Mo(OH)Cl4 adsorbed on Mo(321) by rev-vdW-DF2 (remark: some starts fell apart, so it may be short-lived) => minimum Mo(ads)-Mo(surf) bond distance 2.63 Å, nearest surface Mo distance from adsorbate Cl 2.42 Å, nearest surface Mo distance from adsorbate O 2.19 Å, length of the longest Mo-Cl bond within the adsorbed species 2.57 Å, Mo–O bond distance in the adsorbate 2.15 Å, O–H bond distance in the adsorbate 0.99 Å
MoO(NH₃)Cl₃ on β-Mo₂N(001) with both Mo and N atoms in the terminating layer by rev-vdW-DF2 => minimum Mo(ads)-Mo(surf) bond distance 2.80 Å, nearest surface Mo distance from adsorbate Cl 2.47 Å, nearest surface Mo distance from adsorbate O 1.99 Å, length of the longest Mo-Cl bond within the adsorbed species 2.50 Å, Mo–N bond distance in the adsorbate 2.28 Å, N–H bond distance in the adsorbate 1.02 Å